Computed values

According to r2SCAN+rVV10, the (001) face of Hf2TiC3 (space group I4/mmm, #139) (13.5 Å slab) has a surface energy per unit area of 2.00 J m⁻².
According to r²SCAN, the (001) face of rock-salt lead monoselenide (9.3 Å slab) (remark: doubtful: it includes the strain energy of another functional's geometry) has a surface energy per unit area of 0.28 J m⁻².
At the GGA-PBEsol level, the (100) surface of Sc3InN4 (space group I4/mmm) (9.0 Å film) shows a surface energy per unit area of 1.16 J m⁻².
According to PET-OMat-S (machine-learned potential), the (100) surface of HfTiGeSi3 (space group C2) (6.4 Å film) has a surface energy per unit area of 1.55 J m⁻².
At the rigid-ion Morse (force field) level, the (0001) face of scandium sesquioxide (Sc2O3) (space group R-3c, #167) (4.7 Å slab) shows a surface energy per unit area of 1.83 J m⁻².
At the MACE-MPA-0 (machine-learned potential) level, the (100) face of SrCu2Ge2 (space group I4/mmm, #139) (4.2 Å slab) shows a surface energy per unit area of 0.83 J m⁻².
According to optB88-vdW, the (10-10) face of InVC2 (space group P63mc, #186) (5.9 Å slab) (remark: doubtful: it includes the strain energy of another functional's geometry) has a surface energy per unit area of 1.60 J m⁻².
At the r²SCAN level, the (001) surface of orthorhombic NiGe (space group Pnma) (5.7 Å film) shows a surface energy per unit area of 1.50 J m⁻².
At the PET-OMAD-S (machine-learned potential) level, the (11-20) surface of Bi2Te3-type In2Te3 (space group R-3m) (6.4 Å film) shows a surface energy per unit area of 0.44 J m⁻².
According to PET-OMat-S (machine-learned potential), the (110) face of niobium monoarsenide (NbAs) (space group I41md, #109) (7.3 Å slab) has a surface energy per unit area of 1.85 J m⁻².
At the r2SCAN+rVV10 level, the (110) face of stannic sulfide (SnS2) (space group I-42d, #122) (8.7 Å slab) shows a surface energy per unit area of 0.72 J m⁻².
At the r²SCAN level, the (001) face of Ti2Cu (space group I4/mmm, #139) (21.2 Å slab) shows a surface energy per unit area of 2.81 J m⁻².
At the GGA-PBE level, the (110) face of ordered Sc0.5In0.5N (space group P4/mmm, #123) (4.6 Å slab) shows a surface energy per unit area of 0.85 J m⁻².
At the GGA-PBEsol level, the (11-20) face of HfVN2 (space group P-6m2, #187) (5.9 Å slab) (remark: doubtful: it includes the strain energy of another functional's geometry) shows a surface energy per unit area of 2.42 J m⁻².
According to DFT-LDA, the (001) face of Cu2As (space group P4/nmm, #129) (5.9 Å slab) (remark: doubtful: it includes the strain energy of another functional's geometry) has a surface energy per unit area of 0.94 J m⁻².
According to r²SCAN, the (111) face of palladium (Pd) (space group Fm-3m, #225) (11.4 Å slab) has a surface energy per unit area of 1.51 J m⁻². Experiment gives Pd (fcc, Fm-3m) a mean surface energy of 2.1 J/m².